Calculated properties

crystal; method; longest intra-adsorbate Si-I bond length [Å]
SiI2OCH(CH2N(CH3)2)(CH3)/Si-terminated NiSi2(111); rev-vdW-DF2; 2.51